Computed values

formula, case, method, result
BOC(CF₃)(CHC(CF₃)(O)) on Ru(0001), -, rev-vdW-DF2, "r_max(C–F), adsorbate-internal bonds 1.38 Å"
Cu(CF3C(O)CC(CF3)O)(hfac) adsorbed on Cu(111), hfac: hexafluoroacetylacetonate, rev-vdW-DF2, "r_max(C–F), adsorbate-internal bonds 1.36 Å; Cu-C bond length of the adsorbed species 2.06 Å"